- the reaction SiH3CH3* → SiH2CH3* + H* on Si/Ti-terminated C54-TiSi2(131) (axes a < b < c): rev-vdW-DF2 dTS(Si-H), breaking bond 2.03 Å, magnitude of the imaginary frequency at the transition state in the rigid-slab approximation 363 cm-1, net adsorbate charge at the transition state from Bader analysis -0.67 e, ZPE correction to the forward barrier -0.05 eV
- H loss from SiHBr3* to give SiBr3* and H* on the Si-terminated (210) facet of HfSi (axis convention b < c < a): rev-vdW-DF2 (remark: it probably has a faster way to split) dTS(Si-H), breaking bond 1.74 Å, magnitude of the imaginary frequency at the transition state in the rigid-slab approximation 10 cm-1, net adsorbate charge at the transition state from Bader analysis -1.04 e, ZPE correction to the forward barrier -0.02 eV
- reaction SiH3N(CH3)2* → SiH2N(CH3)2* + H* on Si-terminated tetragonal MoSi2(112) precovered with 3.6 (Cp) per nm², periodic surface cell of 1.65 square nanometres: rev-vdW-DF2 (remark: the layer rearranges into a higher form than its reference, and a lower one may exist; the search may have missed a lower arrangement of the layer) dTS(Si-H), breaking bond 1.62 Å, magnitude of the imaginary frequency at the transition state in the rigid-slab approximation 253 cm-1, net adsorbate charge at the transition state from Bader analysis -0.32 e, ZPE correction to the forward barrier -0.01 eV
- cleavage of SiH2I2* into SiHI2* and H* on the (111) face of Ni/Si-terminated NiSi predosed with 0.6 iPr-dad per square nanometre, 1.54 nm² cell, iPr-dad: 1,4-diisopropyl-1,4-diazabutadiene: rev-vdW-DF2 (remark: a lower path, on which other bonds change too, may exist; further bonds break past the saddle) dTS(Si-H), breaking bond 2.23 Å, magnitude of the imaginary frequency at the transition state in the rigid-slab approximation 99 cm-1, net adsorbate charge at the transition state from Bader analysis -0.65 e, ZPE correction to the forward barrier -0.11 eV